Compound	Functional	Theoretical density [g/cm^3]	Energy relative to competing phases [meV per atom]	Atomisation energy per atom [eV per atom]
GaCsS$_{2}$-mC16	DFT-r2SCAN	3.51	12	3.61